Simulation summary

We ran r²SCAN on monoclinic PbSi3C2Ge2 (Pm, monoclinic) (remark: doubtful: it includes the strain energy of another functional's geometry) and found that its formation energy is 0.3 eV/atom. We ran PBEsol on monoclinic WSe3 (P21/c, monoclinic) and found that its formation energy is -0.1 eV/atom. When cubic GeSe (F-43m, cubic) is calculated with LDA (remark: doubtful: it includes the strain energy of another functional's geometry), the formation energy is 0.1 eV/atom. Experimentally, GeSe (Pnma) has a formation enthalpy of -50.3 kJ/mol (298.15 K). We ran MS2 on Mg3Sn (Pm-3m) and found that its formation energy is -0.2 eV/atom. When tetragonal AuLi3 (P4/mmm, tetragonal) is calculated with PBE, the formation energy is 0.1 eV/atom. When Na2NiCl4 (I41/amd) (spins ferromagnetic) is calculated with r²SCAN, the formation energy is -1.5 eV/atom. When Rb2CuBiF6 (P4/mmm) is calculated with PBEsol, the formation energy is -2.2 eV/atom. When monoclinic ScAlGaN3 (Cm, monoclinic) is calculated with SevenNet-l3i5 (machine-learned potential), the formation energy is -1.1 eV/atom. We ran r²SCAN on InB5AsSb5 (Cm) and found that its formation energy is 0.4 eV/atom. When tetragonal SnNb2CGe2 (I-4m2, tetragonal) is calculated with PBEsol (remark: doubtful: it relaxed to a cell whose proportions differ from the given one's by over 8%), the formation energy is 0.2 eV/atom. We ran PBE on trigonal InGa2N3 (P3m1, trigonal) (remark: doubtful: it includes the strain energy of another functional's geometry) and found that its formation energy is -0.2 eV/atom. We ran PBE on rhombohedral Zr2Nb3N5 (R-3m, rhombohedral) and found that its formation energy is -1.3 eV/atom. We ran LDA on CoNi2Ge6 (Immm) (remark: doubtful: it includes the strain energy of another functional's geometry) and found that its formation energy is -0.3 eV/atom. We ran PBEsol on cubic Nb2C (Fd-3m, cubic) and found that its formation energy is -0.5 eV/atom. When Nb2C (Co2N type) is measured, the formation enthalpy is -44.5 kcal/mol (298 K). We ran r²SCAN on rhombohedral MgAc4HgGe2 (R-3m, rhombohedral) and found that its formation energy is -0.5 eV/atom. We ran PBEsol on trigonal KAlSnO4 (P31c, trigonal) and found that its formation energy is -2.1 eV/atom.